Calculated properties

| compound | space group | method | remark | result |
|---|---|---|---|---|
| Cs2KCoC6N6 | Fm-3m | AK13 | - | average ε_∞ 2.079; mean long-wavelength refractive index 1.442; birefringence Δn (n_e − n_o) 0.000 |
| BaMoS4 | I4_1/a | DFT (PBEsol) | doubtful | average ε_∞ 7.064; mean long-wavelength refractive index 2.658 |
| CsSe3Cl | R3m | DFT (PBEsol) | doubtful | average ε_∞ 4.087; mean long-wavelength refractive index 2.022 |
| PbGe4SiN8 | I-4 | DFT (PBEsol) | doubtful | average ε_∞ 6.535; mean long-wavelength refractive index 2.556 |
| Ca3HfSnO7 | I4mm | AK13 | - | average ε_∞ 3.630; mean long-wavelength refractive index 1.905; birefringence Δn (n_e − n_o) 0.050 |
| Al4P3Bi | I-42m | SOGGA11 | doubtful | average ε_∞ 11.13; mean long-wavelength refractive index 3.336 |
| Sc2In3BN6 | P3m1 | DFT (PBEsol) | doubtful | average ε_∞ 11.52; mean long-wavelength refractive index 3.394 |
| YLuSc2O6 | P-3m1 | HLE16 | - | average ε_∞ 3.818; mean long-wavelength refractive index 1.954; birefringence Δn (n_e − n_o) 0.038 |